Calculated properties

Calculations on Mg₁₄MnCu in P6̄m2 with r²SCAN yield an average Bader volume per Mg atom of 15.7 Å3, an average Bader volume per Mn atom of 59.6 Å3 and an average Bader volume per Cu atom of 41.1 Å3.

With r2SCAN+rVV10, we obtain for CaSn2Sb2 in Cmcm a volume-normalized absorption cross section of a small nanosphere in water (400–700 nm) of 11 μm²/μm³ and a volume-normalized absorption cross section of a small nanosphere in water (700–1350 nm) of 2.7 μm²/μm³.

Calculations on La2Au3In5 in Cmc21 with r²SCAN yield a partial DOS of La 5d states at EF per eV and La atom of 0.70, a partial DOS of La 4f states at EF per eV and La atom of 0.11, a partial DOS of Au 5d states at EF per eV and Au atom of 0.067, a partial DOS of In 5s states at EF per eV and In atom of 0.062 and a partial DOS of In 5p states at EF per eV and In atom of 0.34.

With r²SCAN, we obtain for Sr6RhAu2N in P21/c an EFG Vzz (Rh) of -1.82 ×10²¹ V/m², an electric field gradient asymmetry η at the rhodium nucleus of 0.78, an EFG Vzz (N) of 1.04 ×10²¹ V/m², an electric field gradient asymmetry η at the nitrogen nucleus of 0.58, a magnitude of e²qQ/h at the N site of 0.514 MHz and a highest NQR transition frequency for N of 0.459 MHz.

Calculations on yttrium sesquitelluride in R3̄ with r2SCAN+rVV10 shifted to the HSE06 gap yield a computed absorption edge offset above Eg of 0.37 eV, a lowest photon energy with direct absorption coefficient α_dir ≥ 10 μm⁻¹ of 2.30 eV, a direct absorption coefficient at 589 nm of 3.4 per μm and a η_max of an ideal 0.5 μm thick solar cell (direct transitions only) of 19.0 %.

Calculations on CsCaRhF₆ in Imma with r²SCAN yield a ΔEf of -2.91 eV per atom.

Calculations on La₄MgRu in F4̄3m with r²SCAN yield a shortest La–Ru distance of 2.85 Å, a NN Mg–Mg separation of 3.14 Å and a shortest La–Mg distance of 3.50 Å.

With r²SCAN, we obtain for TiVGa₂ in P4/mmm an average Bader volume per Ti atom of 11.8 Å3, an average Bader volume per V atom of 12.2 Å3 and an average Bader volume per Ga atom of 17.7 Å3.

Calculations on Y2AlSiC in P21/m with r²SCAN yield an elastic constant C46 of 7.9 GPa.

Calculations on Pa2OBr8 in Immm with r2SCAN+rVV10 yield a ΔEf of -1.81 eV per atom.

Calculations on ScTiCo4Al2 in P4/mmm with r²SCAN yield an elastic constant C11 of 292 GPa, an elastic constant C12 of 63.3 GPa, an elastic constant C13 of 86.7 GPa, an elastic constant C33 of 260 GPa, an elastic constant C44 of 120 GPa and an elastic constant C66 of 105 GPa.

With r2SCAN+U, we obtain for TlMnMoF6 in P-31c an effective density of states in the valence band at room temperature of 1.7e+20 cm⁻³, a separation of the two highest valence bands in the VBM spin channel of 0.00 eV and an absolute energy difference between the majority- and minority-spin VBMs of 1.63 eV.